crystal, case, theory, remark, electric quadrupole coupling constant C_Q of the O-17 nucleus [MHz]
amorphous In-Ga-Zn oxide (In:Ga:Zn = 2:1:3), "O atom (bonded to 2 In, 1 Ga and 1 Zn; 2.77 Å from the defect) at an O vacancy (charge 0; the missing O was bonded to 2 In and 1 Zn; nearest metals Zn at 1.3 Å, In at 2.1 Å, In at 2.2 Å, Ga at 2.9 Å and Ga at 3.0 Å)", LAK on r2SCAN geometries, "such values missed their lab check; a learned potential made the glass; the sign means little, as η is near 1", 3.20